[DFT-r2SCAN] ScTaRu2 in P4/mmm, (001) surface, ending in Sc over Ru: work function = 3.5 eV
[DFT-r2SCAN] hexagonal CaYPd₄In₂ in P6̄m2, hexagonal, (101̄0) face, terminated by 2 In over YPd₂: work function = 3.9 eV
[DFT-r2SCAN] hexagonal GdCuGe in P6₃/mmc, hexagonal, (0001) face, terminated by CuGe over Gd: work function = 5.0 eV
[DFT-r2SCAN] Sr2Pd2Ge in Fdd2, (100) surface, ending in half a plane of Ge over SrPd, SrPd, Ge and SrPd: work function = 3.0 eV
[DFT-r2SCAN] tetragonal YbRh₂Si₂ in I4/mmm, tetragonal, (001) face, terminated by half a plane of Yb over Si: work function = 2.3 eV
[DFT-r2SCAN] tetragonal Sr₃Hg₂ in P4/mbm, tetragonal, (100) face, terminated by Sr over Hg: work function = 2.5 eV
[DFT-r2SCAN] hexagonal SrPd₅ in P6/mmm, hexagonal, (101̄1) face, terminated by Pd over Pd and Pd: work function = 4.5 eV
[DFT-r2SCAN] orthorhombic HfZrCuSi₄ in Cmcm, orthorhombic, (001) face, terminated by HfZrCuSi₄ over HfZrCuSi₄: work function = 4.4 eV
[DFT-r2SCAN] orthorhombic Hf₃Zr₃In₂ in Pmmm, orthorhombic, (010) face, terminated by HfZrIn₂ over Hf₂Zr₂: work function = 3.8 eV
[DFT-r2SCAN] rhombohedral Mg₂Ni₃Ga in R3̄m, rhombohedral, (101̄1) face, terminated by Ni₂Ga over Mg: work function = 4.8 eV
[DFT-r2SCAN] tetragonal SrIrPtSn₂ in P4/nmm, tetragonal, (101) face, terminated by PtSn over IrSn: work function = 4.6 eV
[r2SCAN+rVV10] hexagonal La₃ZrSb₅ in P6₃/mcm, hexagonal, (0001) face, terminated by Sb (out of ZrSb₂) over La₃Sb₃: work function = 4.1 eV
[DFT-r2SCAN] hexagonal ZrNiGa in P6̄2m, hexagonal, (112̄1) face, terminated by NiGa over Zr: work function = 4.4 eV
[DFT-r2SCAN] orthorhombic MnFeGa in Pnma, orthorhombic, (101) face, terminated by Ga over Mn: work function = 4.2 eV
[DFT-r2SCAN] HoB12 in Fm-3m, (111) surface, ending in 3 B over Ho: work function = 4.7 eV; vs experiment: HoB12 (phase not stated): work function 4.43 eV (compact sample, effective value at 1900 K, thermionic emission)
[DFT-r2SCAN] orthorhombic Ba₂AgSi₃ in Fddd, orthorhombic, (010) face, terminated by half a plane of Ba over AgSi₂: work function = 2.1 eV
[DFT-r2SCAN] AgCr2S4 in Fd-3m, (110) surface, ending in AgCrS2 over S: work function = 5.7 eV
[DFT-r2SCAN] L12 Pt₃Ag, (110) face, terminated by PtAg over 2 Pt: work function = 4.9 eV
[DFT-r2SCAN] orthorhombic LaRhPd in Imma, orthorhombic, (011) face, terminated by Rh over La: work function = 2.9 eV
[DFT-r2SCAN] tetragonal BaPdSn₃ in I4mm, tetragonal, (001) face, terminated by half a plane of Ba over Sn: work function = 2.7 eV
[DFT-r2SCAN] Li2LaTa2O7 in I4/mmm, (103) surface, ending in O over Li, O and TaO: work function = 2.6 eV
[DFT-r2SCAN] orthorhombic Gd₃Sn₇ in Cmmm, orthorhombic, (010) face, terminated by Gd over Sn: work function = 2.7 eV
[DFT-r2SCAN] η-carbide-type Ti₄Ir₂O, (111) face, terminated by Ir over 3 Ti: work function = 4.0 eV
[r2SCAN+rVV10] tetragonal Ba₁₀Bi₄O₃ in I4/mmm, tetragonal, (001) face, terminated by Ba₂O over Bi: work function = 3.0 eV